Calculated properties

MgVPCl (P4/mmm, no. 123), -2.25% biaxial strain in the (001) plane, other dimensions held by GGA-PBE → largest single-site spin moment (m$_{max}$) 2.351 Bohr magnetons, energy relative to the unstrained structure 9.757 meV/atom, average in-plane normal stress (+ tensile, − compressive) -4.318 GPa
α-NiS (P63/mmc), -1.2% biaxial strain in the (11-20) plane by GGA-PBE (remark: doubtful) → Fermi velocity averaged over the Fermi surface 3.489 10⁵ m/s